Simulation summary

We ran PBE0-D3(BJ) on r²SCAN+rVV10 geometries on the reaction Si-H + H2O → Si-OH + H2 of one molecule with one Si-H bond in hydrogenated amorphous silicon, with 10% H (modelled as H12Si108) (lowest found in a search over such bonds) (remark: the same calculation in r2SCAN+rVV10 missed its lab check on reaction energies; a learned potential made the glass; some cells of the glass have a lower form) and found that its overall reaction energy from the separated molecule and glass to the reacted glass and gaseous by-product (negative if exothermic) is -0.62 eV. When the reaction O-H* + Hf(NMe2)4 → O-Hf(NMe2)3* + HNMe2 (Hf(NMe2)4 = tetrakis(dimethylamido)hafnium) at a full inhibitor layer of dichlorodimethylsilane (bound by SiMe2Cl2 + H* → SiC2H6Cl* + HCl; 2.8 per nm²), less one molecule per cell, on amorphous SiO2 with 4.1 OH per nm² (1.45 nm² cell, gas at 10 Pa) is calculated with transition-state theory on r²SCAN+rVV10 (remark: not checked against measurements; from a constrained structure, not a true saddle; one patch of a glass that a learned potential made; the slab has a lower form; with estimated vibrations), the Arrhenius activation energy referenced to the adsorbed state at 250 °C is 0.05 eV, the log10 of the first-order pre-exponential factor for reaction of the adsorbed species in s⁻¹ at 250 °C is 9.9, the log10 of the forward rate constant from the adsorbed state (s⁻¹) at 250 °C is 9.4, the common logarithm of the rate coefficient for the reverse process (per second) at 250 °C is 2.3 and the log10 of the reactive sticking probability at 250 °C is -2.9. We ran transition-state theory on rev-vdW-DF2//r²SCAN+rVV10 on tetrakis(dimethylamido)hafnium adsorbed on a full inhibitor layer of aniline (bound by aniline → C6H6N* + ½ H2; 2.6 per nm²), less one molecule per cell, on bare Mo(110) surface (1.54 nm² slab cell, gas phase at 10 Pa) (remark: not checked against measurements; with estimated vibrations) and found that its log10 of the equilibrium fractional coverage by the intact molecule at 250 °C, ignoring reactions is -7.7. When the asymmetric 21.8° grain boundary (1 -5 3)/(1 -17 5) (Σ21) in CsCl-type IrAl is calculated with PBEsol + Landauer transport (remark: the same calculation in r2SCAN missed its lab check on pure metals' clean boundaries; may not be converged), the specific resistance is 5.77 fΩ m², the electron reflection coefficient R (mean), (1 -5 3) side incidence is 65.2 %, the electron reflection coefficient R (mean), (1 -17 5) side incidence is 65.9 % and the area-normalized Landauer conductance is 0.1135 ×10¹⁵ S/m². We ran r²SCAN+rVV10 on HfBr4 adsorbed on OH-terminated 4H-SiC(0001), with one OH on each top Si atom (molecular adsorbate, areal density 1.02 nm⁻²) (remark: an idealized termination) and found that its E_def(surface) is 1.30 eV, its adsorbate deformation energy is 3.31 eV, its E_int between the deformed adsorbate and surface is -5.52 eV, its nonlocal dispersion contribution to the adsorption energy is -0.66 eV, its adsorption-induced change in zero-point energy is 0.02 eV and its highest harmonic ν̃ of the adsorbate is 218 cm⁻¹. We ran HSE06 on calcium-doped wurtzite ZnO (25% of cation sites) (zero pressure, one Zn36Ca12O48 SQS) (remark: not checked against measurements) and found that its k_t^2 is 17.5 %. When one He atom in HfO2 with an amorphous structure (at the bottleneck found in one amorphous cell, encircled by 4 Hf and 4 O atoms, centered 1.2 Å from the closest unperturbed network atom, He and Hf making the closest contact at 2.06 Å) is calculated with rev-vdW-DF2 on r²SCAN+rVV10 geometries (remark: not checked against measurements; a learned potential made the glass; bonds of the glass change), the permeation activation energy E_P (maximum along the most favorable pathway through the glass, measured from the free gas) is 2.14 eV and the diffusion energy barrier ΔE_diff (top of the easiest pathway through the glass, with the lowest-energy site as zero) is 1.90 eV. When the gas-phase ion-pair formation e⁻ + HfCpBr3 → HfBr3⁺ + Cp⁻ + e⁻ is calculated with B2GP-PLYP-D3(BJ)//ωB97X-D3(BJ) (remark: not checked against measurements), the reaction threshold energy from thermochemistry at 0 K is 10.42 eV. We ran PBEsol on anatase TiO2 co-doped with 2 Ga and 1 W on Ti sites per 8 formula units (energetically preferred among the configurations studied, no residual stress, space group No. 8 (Cm), a ≤ b (ideal anatase host axes), monodomain at 0 K with strain held fixed) (remark: the same calculation in r2SCAN+rVV10 missed its lab check) and found that its mean static relative permittivity is 36.7, its ε_a(0) is 42.4, its total (electronic + ionic) dielectric constant along b is 46.3 and its ε_c(0) is 21.3. We ran r²SCAN+rVV10 on the band of the antisymmetric deformation of CH3 bonded to N (mixed with the antisymmetric deformation of CH3 bonded to C; 6 modes per cell) at the reacting site after the step Si-H* + Hf(NEtMe)4 → Si-Hf(NEtMe)3* + HNEtMe on (2×1)-reconstructed Si(100) surface with each dimer atom capped by a single H (lateral cell size 1.2 nm²) (remark: the product may have lower forms) and found that its weight of the assigned motion in the band is 70 %. We ran HSE06 on r²SCAN+rVV10 geometries on layered hexagonal AlN (layers constrained to be planar) with 8.33% of the cations replaced by La atoms that fill adjacent basal planes one after another (σ = 0, Al44La4N48 supercell) (remark: not checked against measurements) and found that its total energy difference with respect to the wurtzite phase is 298.9 meV per formula unit. We ran r²SCAN+rVV10//rev-vdW-DF2 on HCOOH(ads) → HCOO(ads) + H(ads) on the Ru(0001) surface (remark: the same calculation in rev-vdW-DF2 missed its lab check) and found that its energy barrier for the surface reaction from the adsorbed initial state is 0.32 eV and its E_a,app (from the gas-phase reactant) is -0.70 eV. We ran binary-encounter-Bethe (BEB) theory on Hartree-Fock orbitals with an ωB97M-V threshold on gaseous Zr(OMe)3 (name: trimethoxozirconium) (remark: not checked against measurements; Hartree-Fock's electronic state may differ from DFT's) and found that its 8 eV total electron ionisation (EI) cross-section is 0.466 Å², its 10 eV total electron ionisation (EI) cross-section is 0.894 Å², its 12 eV total electron ionisation (EI) cross-section is 1.30 Å², its 15 eV total electron ionisation (EI) cross-section is 2.89 Å², its 20 eV total electron ionisation (EI) cross-section is 6.14 Å² and its 30 eV total electron ionisation (EI) cross-section is 11.4 Å². When P–O scission in PH(O)(OCH2CH3)-OCH2CH3 by OH⁻(aq) (3 additional explicit water molecules, 1 M etchant, associative mechanism) is calculated with LC-ωPBE-D3(BJ)/SMD//B3LYP-D4 (remark: this method missed its lab check; the change with temperature is unreliable), the log₁₀(k_TST/s⁻¹) per bond (80 °C, [etchant] = 1 M) is 0.4. When Zr-doped β-Ga2O3 (C2/m, 8.33% of Ga sites substituted, 3.2×10²¹ cm⁻³) (neutral dopants periodically arranged on sites with 6-fold oxygen coordination, undoped lattice constants from r2SCAN, SOC omitted) is calculated with LAK on r²SCAN geometries (remark: the same calculation in HSE06 missed its lab check), the calculated band gap change of the undoped host at the same electron concentration in a jellium background is -0.023 eV, the optical bandgap increase of the undoped host with as many excess electrons in a homogeneous neutralizing background is 1.880 eV, the electron optical effective mass (undoped host, same electron concentration, jellium background) is 0.585 m_0 and the bare plasma frequency ω_p of the dopant-free host with equally many electrons in jellium is 2.73 eV. We ran r2SCAN on an O atom (bonded to 2 In and 1 Ga; 2.70 Å from the defect) at interstitial H (charge -1; as H on metal; nearest metals Ga at 1.6 Å, Ga at 2.1 Å, Ga at 3.1 Å, In at 3.2 Å and In at 3.2 Å) in amorphous In-Ga-Zn-O (In:Ga:Zn = 3:1:1) (remark: not checked against measurements; a learned potential made the glass; usually not the lowest form at this charge; without the cell's charged background, about 0.2 eV higher per unit of positive charge; with the core hole its sign may differ) and found that its initial-state O 1s binding energy relative to the average for oxygen in the defect-free film is -0.36 eV and its defect-induced initial-state shift in the O 1s binding energy of the same atom is -0.32 eV. We ran r2SCAN on Ce-doped antipolar orthorhombic Pbca ZrO2 with 6.25% of the cation sites occupied by Ce (0% biaxial strain relative to the polar phase's (001) plane, lowest-energy orientation for this phase, one Zr30Ce2O64 SQS cell) (remark: not checked against measurements) and found that its shortest axis of the pseudocubic unit cell is 5.076 angstrom, its intermediate pseudocubic lattice constant is 5.098 angstrom and its longest pseudocubic axis is 5.305 angstrom. We ran PBEsol ΔSCF on r²SCAN+rVV10 geometries on a C atom (in C8H10O2Ru; bonded to O and Ru, and to 3 W of the surface) of the adsorbed product of the step Ru(dmbd)(CO)3 → Ru(dmbd)(CO)2* + CO* (dmbd = 2,3-dimethylbutadiene) on pristine W(110) (at a coverage of 0.88/nm²) (remark: not checked against measurements; the product may have lower forms) and found that its C 1s core-level shift (work function of the adsorbate-free surface added) with respect to C bound to O and Ru in gaseous Ru(dmbd)(CO)3 is -3.28 eV. When a Zn atom (bonded to 4 O; 3.87 Å from the defect) at an O vacancy (charge +2; the missing O was bonded to 1 In and 3 Zn; nearest metals Zn at 2.0 Å, Zn at 2.0 Å, Zn at 2.3 Å, In at 2.4 Å and In at 3.3 Å) in amorphous In-Ga-Zn-O (In:Ga:Zn = 1:1:2) is calculated with r2SCAN (remark: not checked against measurements; a learned potential made the glass; includes a lasting rearrangement of the glass; without the cell's charged background, about 0.2 eV higher per unit of positive charge; with the core hole its sign may differ), the initial-state Zn 1s binding energy relative to the average for zinc in the defect-free film is -0.23 eV and the defect-induced initial-state shift in the Zn 1s binding energy of the same atom is -0.05 eV. When SiBr4 adsorbed on the (131) surface of C54-phase TiSi2 with mixed Si/Ti termination (lattice parameters a < b < c) is calculated with detailed balance with unit sticking on rev-vdW-DF2 (remark: this method missed its lab check on binding energies; a pose with a barely broken bond is lower; some starts fell apart, so it may be short-lived), the log10 k_des (s⁻¹) at 200 °C is 5.9, the log10 k_des (s⁻¹) at 300 °C is 7.5 and the log10 k_des (s⁻¹) at 400 °C is 8.6. When the gas-phase reaction HfCp2Cl2 + SiH3NHSiH3 → Hf(N(SiH3)2)Cp2Cl + HCl (second reactant: a molecular model of an imide bridge; surface modeled: silicon nitride) is calculated with r²SCAN-D4//ωB97X-D3(BJ) (remark: not checked against measurements; the saddle lies below the separated products), the enthalpy barrier at 298 K with respect to the free reactants on the singlet potential energy surface is 57.6 kJ/mol. When adsorbed SiH2F on Co/Si-terminated CoSi(100) is calculated with rev-vdW-DF2, the net QTAIM charge on the adsorbate is 0.02 e, the change in work function due to adsorption of one adsorbate per 1.17 nm² is 0.19 eV and the highest unscaled harmonic adsorbate frequency ω_max is 2085 cm⁻¹. When a Zn atom (bonded to 4 O; 3.63 Å from the defect) at an O vacancy holding one H (charge +1; as H on metal; the missing O was bonded to 3 In and 1 Zn; nearest metals In at 2.1 Å, In at 2.3 Å, Zn at 2.3 Å, In at 2.4 Å and Zn at 3.2 Å) in amorphous In-Ga-Zn-O (In:Ga:Zn = 4:2:3) is calculated with LAK on r²SCAN geometries (remark: such values missed their lab check; a learned potential made the glass), the ⁶⁷Zn NMR quadrupolar coupling parameter C_Q is 15.0 MHz. When a gallium self-interstitial in GaN (μ_tot(q = +3) = 0 μB, μ_tot(q = +2) = 1 μB) is calculated with r2SCAN (remark: from an extrapolated curve; such barriers missed their lab check, and real ones can be far lower), the electron capture barrier E_b (classical, CCD, initial charge state q = +3) is 0.03 eV, the activation barrier for capture of an electron at charge +3, Marcus model is 0.03 eV and the E_b (Marcus), hole capture, q = +2 is 0.14 eV.